Formula; Space group; System; Method; Work function φ [eV]; measured
monoclinic MoReS₄; Pm; 2D sheet, 2-layer stack; PBE+D3(BJ); 4.45; -
fluorite-type CoSi2; Fm-3m; (111) surface, 18.4 Å film; DFT-LDA; 5.26; CoSi2 (Fm-3m): work function = 4.55 eV (polycrystal)
tetragonal NbP; I4₁md; (110) slab, 7.0-Å-thick slab; GGA-PBE; 3.98; -
orthorhombic W₂GeSi₃; Cmmm; (010) slab, 7.9-Å-thick slab; GGA-PBEsol; 4.45; -
3R-NbS2; R3m; sheet, 2 layers; DFT-LDA; 6.44; -
CuInAl; -; (110) film, about 9 Å thick, with Ga for the outermost In; GGA-PBE; 4.26; -
cubic CaSr₃; Pm3̄m; (111) slab, 3.4-Å-thick slab; PW91; 0.72; -
orthorhombic Ti₄NbN₅; Immm; (001) slab, 22.8-Å-thick slab; PW91; 2.79; -
tetragonal Nb₅CN₄; I4/m; (001) slab, 8.8-Å-thick slab; GGA-PBE; 3.33; -
monoclinic Pt₂GeSi; P2₁/c; (001) slab, 3.7-Å-thick slab; r2SCAN+rVV10; 5.12; -
ZrMoN2; P-6m2; (11-20) surface, 8.8 Å film; GGA-PBE; 3.81; -
monoclinic IrCu₅Al₄; C2/m; (010) slab, 8.0-Å-thick slab; GGA-PBE; 4.66; -